Calculated properties

Within DFT-HSE06, the Tl$_{In}$ defect in InZn$_3$Pt$_4$Sr$_2$ (space group P$\bar{4}$m2) (1 in 4) is found to have an energy of substitution of 0.81 eV.
Within DFT-PBEsol, Al$_5$P$_2$AsSb$_2$ (space group R3m) is found to have a wavenumber of the lowest-lying optical phonon at the Brillouin zone centre (negative if imaginary) of 39.01 cm⁻¹.
The (010) surface of HfTiN2 (space group Pmmn) (8.7 Å film) was studied in WC, where its density of states N(E) averaged over approximately E$_F$ ± 0.2 eV equals 0.413 states/eV per atom.
Within vdW-DF3-opt2, a freestanding sheet of AgP$_2$F$_{12}$ (space group P$\bar{1}$) (1 layer) is found to have a WF of 9.69 eV.
A film with its surfaces parallel to the (001) planes of Cu$_2$Pt (about 11 Å thick, with Ag for the outermost Cu) was studied in DFT-HSE06, where its calculated band gap E$_g$ equals 0.00 eV.
Within DFT-HSE06, the Cd$_{Zn}$ defect (site 1 of 2) in ZnTe (space group Pmmn) (1 in 12) is found to have a calculated largest spacing between adjacent energy levels near the Fermi level of 2.134 eV and a calculated highest occupied to lowest unoccupied eigenvalue gap of 2.134 eV. In the lab, undoped ZnTe (F-43m) shows a band gap of 2.26 eV (298 K).
A free-standing 2D crystal of In2SSeTe was studied in HISS, where its calculated highest occupied to lowest unoccupied eigenvalue gap equals 0.142 eV.
The (11-20) surface of MgHgS2 (space group R-3m) (5.9 Å film) was studied in TASK, where its IP equals 5.67 eV.
LaZnRhGe2 (space group I-4m2) was studied in PET-OMat-S (machine-learned potential), where its wavenumber of the lowest-lying optical phonon at the Brillouin zone centre (negative if imaginary) equals 60.85 cm⁻¹.
HgP$_2$ (001) (space group P4$_3$2$_1$2) (19.6 Å film) was studied in DFT-PBEsol, where its electron affinity (EA) equals 3.57 eV.
The Va$_{Pt}^{×}$ defect (site 3 of 4) in ZnPd$_2$Pt$_9$ (space group P4/mmm) (48-atom cell) was studied in DFT-HSE06, where its density of states N(E) averaged over approximately E$_F$ ± 0.4 eV equals 0.883 states/eV per atom.
Pd3Hg4 (space group Immm) was studied in DFT-r2SCAN, where its a equals 3.044 angstrom, its b equals 3.723 angstrom, its length of lattice vector c equals 22.93 angstrom, its calculated density equals 14.34 g/cc, its mean NN distance equals 2.866 angstrom and its average distance from Hg to its 12 nearest neighbors equals 3.015 angstrom.
Within DFT-r2SCAN, the As$_{Si}$ defect (5-fold site) in Ir$_4$NbY$_2$Si$_3$ (space group P$\bar{4}$m2) (1 in 12) is found to have a density of states N(E) averaged over approximately E$_F$ ± 0.4 eV of 0.554 states/eV per atom.
NiRb$_2$Sb$_2$ (100) (space group Cmcm) (7.3 Å film) was studied in DFT-PBEsol, where its electron affinity (EA) equals 1.93 eV.
Zn$_4$SiGe$_3$O$_{12}$ (space group P$\bar{1}$) was studied in MACE-MPA-0 (machine-learned potential), where its G$_{VRH}$ equals 104.8 GPa, its VRH Young's modulus equals 267.6 GPa, its ω$_{max}$(Γ) of the simulation cell equals 714.3 cm⁻¹, its ΔH$_{mix}$ relative to ZnGeO$_3$ (Pnma) and ZnSiO$_3$ (Pnma) equals 3.771 meV atom⁻¹, its Voigt-Reuss-Hill Poisson ratio ν$_{VRH}$ equals 0.276 and its speed of sound (longitudinal, polycrystalline) equals 7.416 km/s.
PuCl$_3$ (space group P6$_3$/m) was studied in DFT-PBEsol, where its a equals 7.288 angstrom and its length of lattice vector c equals 4.155 angstrom. Experiment gives it a = 7.394, c = 4.243 Å (hexagonal).
Within PBEsol+DMFT, ZrCoBi (space group F-43m) is found to have a highest long-lived on-site d-electron moment in the paramagnetic (PM) phase of 0.049 Bohr magnetons and a largest instantaneous d-shell moment m$_{inst}$ of 1.353 Bohr magnetons.
Within DFT-HSE06, Hg$_3$CdS$_2$Te$_2$ (space group Amm2) is found to have a formation energy from the elements of -0.31 eV/atom.
Within rev-vdW-DF2, PdBaGe (space group P2$_1$3) (remark: doubtful: it includes the strain energy of another functional's geometry) is found to have a formation energy from the elements of -0.78 eV/atom.
Ru$_2$TiTa (space group P4/mmm) was studied in DFT-HSE06, where its density of states N(E) averaged over approximately E$_F$ ± 0.4 eV equals 0.706 states/eV per atom.
The Va$_{La}^{×}$ defect (next to 2 As, 1 Ge and 3 Te) in La$_6$Ge$_2$AsTe$_3$ (space group P$\bar{1}$) (36-atom cell, from the pure elements) was studied in PET-OMAD-S (machine-learned potential), where its formation enthalpy equals 3.22 eV.
The Bi$_{Te}$ defect in Cu$_2$NaKTe$_2$ (space group P$\bar{3}$m1) (1 in 8) was studied in BEEF-vdW (remark: doubtful), where its net spin magnetic moment per cell equals 0.481 Bohr magnetons and its largest atomic spin magnetic moment equals 0.079 Bohr magnetons.
Within DFT-HSE06, a film with its surfaces parallel to the (101) planes of Co$_2$Sr$_3$O$_4$Cl$_2$ (about 8 Å thick) (remark: doubtful) is found to have an electron affinity (EA) of 2.41 eV.
Within DFT-PBEsol, Cu$_2$Pd$_3$V (101) (space group P4/mmm) (13.2 Å film) is found to have a density of states N(E) averaged over approximately E$_F$ ± 0.2 eV of 0.759 states/eV per atom.
Within DFT-r2SCAN, Al$_3$AgNi (11$\bar{2}$0) (space group R3m) (5.7 Å film) is found to have a density of states N(E) averaged over approximately E$_F$ ± 0.2 eV of 0.593 states/eV per atom.
Within DFT-r2SCAN, SrHgSn (space group Cmc21) is found to have a density of states N(E) averaged over approximately E$_F$ ± 0.4 eV of 0.169 states/eV per atom.
The Va$_{Cr}^{×}$ defect (site 2 of 2) in HfCr$_2$CaO$_6$ (space group R3) (40-atom cell, from the pure elements) was studied in TM (remark: doubtful: it includes the strain energy of another functional's geometry), where its formation enthalpy equals 4.57 eV.
A freestanding sheet of HgTeCl (space group P$\bar{1}$) (4 layers) was studied in DFT (LDA), where its IP equals 5.53 eV.
The Va$_{Mg}^{×}$ defect (6-fold site) in Mg$_7$Ba$_6$ (space group R$\bar{3}$m) (26-atom cell) was studied in DFT-PBEsol, where its density of states N(E) averaged over approximately E$_F$ ± 0.4 eV equals 1.115 states/eV per atom.
AlCu$_2$LaMg (100) (space group I$\bar{4}$m2) (8.3 Å film) was studied in HSEsol (remark: doubtful: it includes the strain energy of another functional's geometry), where its E$_{surf}$ equals 1.16 J/m2.
CsNaPH (space group P3m1) was studied in optB86b-vdW, where its calculated band gap E$_g$ equals 1.06 eV.
Within r2SCAN+D3(BJ), ordered ReS0.5Te1.5 (space group P-1, #2) is found to have a formation energy from the elements of -0.29 eV/atom.